First-principles data

Formula & Space group & Functional & Result \\
\hline
tetragonal Li$_{3}$Mn$_{4}$N$_{4}$ & I-42m & r2SCAN meta-GGA & formation energy from the elements -0.47 eV/atom \\
triclinic FeO$_{6}$RhS & P-1 & r2SCAN+U+rVV10 & highest magnetic moment on any atom 3.83 μB; spontaneous magnetization 0.00 T; energy gain of the FM state over the most stable alternative spin configuration -5 meV per magnetic atom \\